First-principles data

CuCNS (space group P63mc), under uniaxial strain of -4.5% in the [11-20] direction | PBEsol | conduction-band effective mass 0.76 m_e
In2Ga2BAs5 (space group Imm2), Imm2-type order, 60% pairs of dissimilar atoms | PBEsol+D3 (remark: doubtful: it includes the strain energy of another functional's geometry) | configurational energy (I-4m2 ordering taken as zero) -1.183 meV per atom
C4H12I2CuN20 (space group P4nc) | rVV10 | total magnetic moment per atom 0.0 μB/atom
Mg4ZnSeTe4 (space group Cm), +2.25% biaxial strain in the (001) plane | r2SCAN | directionally averaged hole effective mass (harmonic mean) 0.495 m_e | energy relative to the unstrained structure 5.410 meV per atom | average in-plane stress (tensile positive) 1.222 GPa
Zr3Pt2NiGe3 (space group P3m1) | r²SCAN-L | calculated Eg (direct) 1.369 eV
C6H4BrNO (space group P21), at a pressure of 1 GPa | DD-RSH-CAM | calculated energy band gap 3.8 eV
TiNiCo2 (space group P4/mmm) | r2SCAN (remark: doubtful) | bulk modulus K 188 GPa
Ce2S2Te (space group P-3m1), on the lattice of Lu2S2Te | PBEsol+SOC | maximum site-projected spin moment 0.805 μ_B | max. abs. orbital moment on a single atom 0.791 μ_B